Calculated properties

gas-phase reaction CH3NC(CH3)NCO → CH3NCCH2 + NHCO | CCSD(T)//ωB97M-V (remark: the same calculation in ωB97M-V missed its lab check on main-group barriers) | one-step enthalpy of activation, 298 K 178.1 kJ mol⁻¹
CHNH2* fragmentation step giving NH2* + CH* on an Cu(111) slab | rev-vdW-DF2 (remark: not checked against measurements) | reaction energy E_rxn, non-interacting separate adsorbates 0.47 eV
e + NbO2F → O + NbOF+ + 2e (dissociative ionization, gas phase) | r²SCAN-D4//ωB97X-D3(BJ) (remark: not checked against measurements) | thermochemical threshold at 0 K 14.95 eV
dangling bond on an N atom bonded to two Si and one Al, near Si3N4/polar-Al0.25Ga0.75N interfaces, 1.1 Å into the amorphous Si3N4 from interface 1, the metal face, (0001), of Al0.25Ga0.75N against Si3N4 | HSE06 (remark: one site in one model; the carrier is trapped on other atoms nearby; this method missed its lab check) | (0/-1) charge transition level above the VBM of Al0.25Ga0.75N 1.23 eV | trap depth below the Al0.25Ga0.75N conduction band edge, 0/-1 transition 2.49 eV | thermodynamic charge-state transition energy (0/-1) measured from the valence band top of amorphous Si3N4 0.54 eV | Ec − E(0/-1), amorphous Si3N4 3.90 eV
wurtzite Al0.67Sc0.33N with Zn on 2.08% of the cation sites and Si on 2.08% of the cation sites, stress-free, one quasi-random Al30Sc16SiZnN48 cell, single domain | r²SCAN+rVV10 | e33 (clamped-ion) -0.53 C/m² | e33, ionic part 3.07 C/m² | unrelaxed-ion elastic constant C33 366 GPa
exchange reaction HF + [GeF4(OH)(H2O)]⁻ ⇌ H2O + [GeF5(H2O)]⁻ in aq. solution | ωB97M-V/SMD//B3LYP-D4 with 12 explicit outer waters plus a DLPNO-CCSD(T) correction found without them (remark: not checked against measurements, and ωB97M-V/SMD's mean absolute error on binding constants is 1.8 log units) | logarithm of the equilibrium constant (log_10 K) at 25 °C 3.6
hydroxylated α-cristobalite SiO2(101) (single silanols, 4.9 OH/nm²), surface O atom (bonded to Si, and to Si of the adsorbate; 0.3 Å below the adsorbate-free surface's top heavy atom) beside the adsorbed product of the step O-H* + SiMe3Cl → O-SiMe3* + HCl, 0.61 nm⁻² coverage | r²SCAN+rVV10 (remark: the product may have lower forms) | oxygen–silicon bond length 1.60 Å | distance from surface O to the bonded Si atom of the adsorbate 1.66 Å
cobalt disilicide (CoSi2) [Fm-3m], point defect Ti(i) | optB86b-vdW on r²SCAN geometries (remark: not checked against measurements) | dissolution energy of Ti, referenced to bulk Ti -1.08 eV
c-silicon, point defect B(i), total magnetization (μB): 0 for q = +1, 1 for q = 0 | DD-r²SCAN (remark: one charge is never the lowest (negative U); the carrier changes its orbital on the way; from an extrapolated curve; such barriers missed their lab check, and real ones can be far lower) | classical electron-capture energy barrier from the crossing of the configuration-coordinate curves, initial charge +1 0.12 eV | Marcus-theory energy barrier to electron capture, initial charge +1 0.07 eV | nonradiative hole capture barrier in the Marcus approximation, charge state 0 before capture 0.02 eV
SiH2Cl2* dissociation to SiH2Cl* + Cl* over Br-precovered (8.8 nm⁻²), Si-terminated C54-TiSi2(111), slab area 1.36 × 10⁻¹⁴ cm² per cell | RPBE//rev-vdW-DF2 (remark: the layer has a lower arrangement that the search missed; the surface itself rearranges; counts from the reactant's rearranged layer; the top may be too high, as its layer is in a higher form than the reactant's; the search may have missed a lower arrangement of the layer; may include a further rebuilding of the surface; the layer is metastable; only an estimate, as no saddle converged) | apparent activation barrier, referenced to the gas-phase reactant 4.13 eV
CH3CH2CH* dissociation to CH3CH2C* + H* on the Al3Sc(111) surface exposing both Al and Sc | harmonic transition-state theory on r²SCAN+rVV10//rev-vdW-DF2 (remark: the same calculation in rev-vdW-DF2 missed its lab check on barriers) | 200 °C forward rate constant, log10(k/s⁻¹) -0.2 | 300 °C forward rate constant, log10(k/s⁻¹) 2.3 | 400 °C forward rate constant, log10(k/s⁻¹) 4.0 | base-10 logarithm of the per-site reverse rate constant in s⁻¹ at 300 °C and unit coverages 6.8
gas-phase dissociation SiMeF2⁺ → SiMeF + F⁺ | ωB97M-V//ωB97X-D3(BJ) (remark: not checked against measurements) | dissociation energy at 0 K 14.92 eV
Cl_Si in NiSi2(111) (Si termination, depth 3.0 Å) | BEEF-vdW on rescaled rev-vdW-DF2 geometries (remark: the same calculation in rev-vdW-DF2 missed its lab check on pure metals) | substitution energy ΔE_sub (Cl source: HCl gas minus 0.5 H2, Si sink: solid Si) 3.00 eV | seg. energy (ref. like site at depth 4.6 Å, negative favors this site) -0.13 eV
gaseous NC4H8, name: the neutral radical of the pyrrolidino ligand | binary-encounter-Bethe (BEB) theory on Hartree-Fock orbitals with an ωB97M-V threshold (remark: not checked against measurements) | total electron-impact ionization cross section at 10 eV 0.0778 Å² | total electron-impact ionization cross section at 12 eV 0.279 Å² | total electron-impact ionization cross section at 15 eV 1.14 Å² | total electron-impact ionization cross section at 20 eV 3.48 Å² | total electron-impact ionization cross section at 30 eV 7.30 Å² | total electron-impact ionization cross section at 50 eV 10.7 Å²
e + MoCl(CO)3 → Cl + Mo(CO)3+ + 2e (dissociative ionization, gas phase) | B2GP-PLYP-D3(BJ)//ωB97X-D3(BJ) (remark: not checked against measurements) | thermochemical threshold at 0 K 11.77 eV
ruthenium aluminide (RuAl) [Pm-3m], tensile axis ∥ [111], all other σij = 0 | PBEsol (remark: the same calculation in r2SCAN missed its lab check; in r2SCAN an instability sets in before the peak) | ideal tensile strength (ITS, first local maximum in true stress) 24.3 GPa
boron nitride (BN) [F-43m], point defect P(B), 1E20 defects/cc, defect charge +2, free-carrier scattering off | r²SCAN + T-matrix and Boltzmann transport (remark: this method missed its lab check on dopants that give free carriers) | average defect scattering rate of 3 THz phonons from mass contrast alone 0.062 ns⁻¹ | average defect scattering rate of 4 THz phonons from mass contrast alone 0.21 ns⁻¹ | average defect scattering rate of 6 THz phonons from mass contrast alone 1.4 ns⁻¹ | average defect scattering rate of 8 THz phonons from mass contrast alone 6.9 ns⁻¹ | average defect scattering rate of 12 THz phonons from mass contrast alone 110 ns⁻¹ | average defect scattering rate of 16 THz phonons from mass contrast alone 84 ns⁻¹
a-C:H with a hydrogen content of 36 at.% (simulation cell C96H54), one He atom, lowest-energy interstitial site of one cell, centre 2.37 Å from the nearest pristine host atom, shortest contact with the host He···H 2.40 Å, static configuration | r²SCAN+rVV10 (remark: the glass is a bond-switching model) | largest harmonic wavenumber of the guest species with the host immobilized 230 cm^-1 | ω_harm of the guest (2nd highest mode, fixed host) 140 cm^-1 | ω_harm of the guest (3rd highest mode, fixed host) 90 cm^-1
gas-phase reaction AsMe → As + Me | a collision-limit estimate on ωB97M-V//PBE0-D3(BJ) (remark: not checked against measurements) | common logarithm of an upper bound on the high-pressure-limit rate constant in s⁻¹ at 200 °C -10.2 | common logarithm of an upper bound on the high-pressure-limit rate constant in s⁻¹ at 300 °C -5.6 | common logarithm of an upper bound on the high-pressure-limit rate constant in s⁻¹ at 400 °C -2.4
Si-Si bond cleavage by aqueous HF in the Si(GeH3)(SiH3)(OH)-SiH3 cluster model of SiGe, 3 additional explicit water molecules, 1 M etchant, associative mechanism | ωB97M-V/C-PCM//B3LYP-D4 (remark: this method missed its lab check) | ΔG‡(25 °C, largest rise from reactants or any earlier minimum) 105.1 kJ mol⁻¹ | log10 of the Eyring rate constant per bond (s⁻¹) at 25 °C and 1 M etchant -5.6
clean W(110), tricarbonyl(cycloheptatriene)molybdenum adsorbed on a full inhibitor layer of aniline (bound by aniline → C6H6N* + ½ H2; 2.0 per nm²), 10 Pa gas pressure, 1.48 nm² cell | transition-state theory on optB88-vdW//r²SCAN+rVV10 (remark: not checked against measurements; with estimated vibrations) | log10(equilibrium coverage) of the molecularly adsorbed species at 250 °C, as a fraction of sites and with reactions neglected -6.4
CuAl2 [I4/mcm], Au migration by the vacancy mechanism, on Al's site, paired with a vacancy of Al | RPBE on r²SCAN geometries (remark: not checked against measurements) | solute–vacancy binding energy (positive = attractive) 0.18 eV
aqueous equilibrium [Ti(H2O)7]⁴⁺ + Cl⁻ ⇌ [TiCl(H2O)5]³⁺ + 2 H2O | PBE0-D3(BJ)/SMD//B3LYP-D4 with 12 explicit outer waters (remark: the same calculation in ωB97M-V/SMD missed its lab check; the method's mean absolute error on like measurements is 2.2 log units) | decadic logarithm of the complexation constant at 25 °C 9.5
Co1 Ta2 [I4/mcm], r2SCAN lattice parameters and atomic positions | r²SCAN with spin–orbit coupling | Fermi velocity averaged over the Fermi surface 2.97 ×10⁵ m/s